First-principles data

compound, case, method, remark, result
Si3N4 (amorphous), "reaction Si-N + NH3 → Si-NH2 + H-N of one molecule with one Si-N bond, 3-bond average, typical sites", r2SCAN on r2SCAN+rVV10 geometries, the same calculation in r2SCAN+rVV10 missed its lab check on reaction energies; a learned potential made the glass; many such bonds gave no path; at some sites the attacked bond doesn't fully break, ΔE_r with respect to the isolated gas molecule and the empty glass host (exothermic if < 0) 2.15 eV
cubic BN, "Be(B), net charge -1 e", DFT (r2SCAN), -, isotropic on-site force constant of Be 23.2 eV/Å²
amorphous InGaZnO_x (In/Ga/Zn molar ratio 2/3/1), "O atom (neighbours In at 2.04 Å (which has 5 O), In at 2.08 Å (6 O), In at 2.11 Å (6 O); 2.63 Å from the defect) at interstitial H (charge -1; as H on metal; nearest metals In at 1.8 Å, In at 2.1 Å, Ga at 2.9 Å, In at 3.0 Å and Ga at 3.4 Å)", DFT (r2SCAN), such values missed their lab check; a learned potential made the glass; usually not the lowest form at this charge, ¹⁷O C_Q 4.36 MHz; electric field gradient asymmetry parameter 0.49
"aniline adsorbed on bare CoSi2(111), ending in a Si-Co-Si trilayer", "coverage 0.91 per nm², intact", vdW-DF2, not checked against measurements, E_ad (negative values indicate attraction to the surface) -0.65 eV
amorphous organosilicate dielectric (SiCOH) averaging 0.67 methyl groups per silicon atom (simulated as Si27C18O45H54), "reaction Si-O + HCl → Si-Cl + H-O of one molecule with one Si-O bond, one site selected for low final-state energy, d(Si–O) = 1.64 Å, ∠Si–O–Si = 140°, attacked Si with 3 O and 1 C neighbors, leaving O with 2 Si", transition-state theory on r2SCAN+rVV10, "not checked against measurements; the glass is a bond-switching model; may be several orders of magnitude too high; rough, as the saddle's unstable mode wasn't resolved; no tunnelling or back reaction", "log10(k/s⁻¹) at 25 °C, with the molecule already next to the bond -9.6; log10 of the number of reactions per bond per second at 25 °C when equilibrated with the gas at 1 bar -13.4"
Ga DB (As_2O back-bonded) near Al2O3/GaAs(001) with Ga termination, "0.8 Å into the GaAs from interface 1, the upper cation-terminated (001) face of GaAs against Al2O3, total charge 0, reaction: Ga-H + H′2 → Ga-H′ + HH′", RPBE, one path at one site in one model; not checked against measurements, "E_final − [E(isolated neutral passivated site) + E(H2, gas)] 1.04 eV"
a-InGaZnO4 at a low density of 5.53 g/cm³, "Zn atom (neighbours O at 1.90, 2.05, 2.24 and 2.30 Å; H at 1.66 Å; nearest metal In at 3.07 Å; 1.66 Å from the defect) at interstitial H (charge -1; as H on metal; nearest metals Zn at 1.7 Å, In at 1.9 Å, Zn at 3.0 Å, Ga at 3.3 Å and Ga at 3.5 Å)", DFT (r2SCAN), "not checked against measurements; a learned potential made the glass; usually not the lowest form at this charge; without the cell's charged background, about 0.2 eV higher per unit of positive charge; with the core hole its sign may differ", Zn 1s XPS binding energy shift (initial-state approximation) referenced to the mean of all Zn sites in the defect-free film 0.34 eV; initial-state zinc 1s core-electron binding energy minus that of the same atom without the defect 0.12 eV
"Si(100)-(2×1):H, one H per surface dimer atom", "reaction Si-H* + AlCl3 → Si-AlCl2* + HCl (ligand exchange on a hydrogen-ended surface), 1.18 nm² slab cell", r2SCAN+rVV10, not checked against measurements, transition-state energy relative to the adsorbed state 1.49 eV; TS energy vs. separated reactants 0.77 eV; reverse activation barrier measured from the adsorbed final state 0.36 eV; effective energy barrier including the desorption step (largest climb from any state to any later state) 1.71 eV